Computed values

Q: What does DFT (r2SCAN) give for La2WN4 in Fddd (at 600 K)?
A: The phonon thermal conductivity (κph) is 3.0 W m-1 K-1, the isotope-pure lattice thermal conductivity (LTC) is 3.0 W m-1 K-1, the κph with boundary scattering for 100 nm grains is 2.4 W m-1 K-1, the lattice thermal diffusivity αL is 1.3 mm²/s, the ρc_v is 2.25 MJ/(m³ K) and the anharmonic phonon linewidth as a percentage of phonon frequency (weighted by heat capacity) is 4.3.

Q: What does r2SCAN+rVV10 give for CuGaTeSe in Cc (at 300 K)?
A: The κ_lat (a axis) is 8.7 W m-1 K-1, the κph ∥ b is 8.3 W m-1 K-1 and the c-axis phonon thermal conductivity kph is 9.1 W m-1 K-1.

Task: estimate the DFT (r2SCAN) result for CuMnHfS₄ in Imma (evaluated at temperature T = 600 K).
Answer: phonon thermal conductivity (κph) 1.8 W m-1 K-1, isotope-pure lattice thermal conductivity (LTC) 1.8 W m-1 K-1, κph with boundary scattering for 100 nm grains 1.3 W m-1 K-1, lattice thermal diffusivity αL 0.86 mm²/s, ρc_v 2.12 MJ/(m³ K) and anharmonic phonon linewidth as a percentage of phonon frequency (weighted by heat capacity) 7.1

Q: What does DFT (r2SCAN) give for tetragonal chalcocite (Cu₂S) (evaluated at temperature T = 300 K)?
A: The phonon thermal conductivity (κph) is 1.1 W m-1 K-1, the isotope-pure lattice thermal conductivity (LTC) is 1.1 W m-1 K-1, the κph with boundary scattering for 100 nm grains is 0.91 W m-1 K-1, the lattice thermal diffusivity αL is 0.41 mm²/s, the ρc_v is 2.66 MJ/(m³ K) and the anharmonic phonon linewidth as a percentage of phonon frequency (weighted by heat capacity) is 6.3.
When Cu2S (phase not stated) is measured, the thermal conductivity is 0.00418 W/(cm K) (293.2 K).

Task: estimate the DFT (r2SCAN) result for MgGeO₃ ilmenite (evaluated at temperature T = 300 K).
Answer: κ_lat (a axis) 18 W m-1 K-1, κph ∥ b 18 W m-1 K-1 and c-axis phonon thermal conductivity kph 14 W m-1 K-1

Task: estimate the DFT (r2SCAN) result for Ba₄O₃F₂ in C2/m (evaluated at temperature T = 300 K).
Answer: κ_lat (a axis) 1.4 W m-1 K-1, κph ∥ b 2.1 W m-1 K-1 and c-axis phonon thermal conductivity kph 1.4 W m-1 K-1

Task: estimate the r2SCAN+rVV10 result for In₂Se₃ in Imm2 (evaluated at temperature T = 600 K).
Answer: κ_lat (a axis) 1.7 W m-1 K-1, κph ∥ b 0.79 W m-1 K-1 and c-axis phonon thermal conductivity kph 0.76 W m-1 K-1

Q: What does DFT (r2SCAN) give for Ag₂CdSiSe₂S₂ in Fmm2 (evaluated at temperature T = 300 K)?
A: The κ_lat (a axis) is 0.66 W m-1 K-1, the κph ∥ b is 0.63 W m-1 K-1 and the c-axis phonon thermal conductivity kph is 0.45 W m-1 K-1.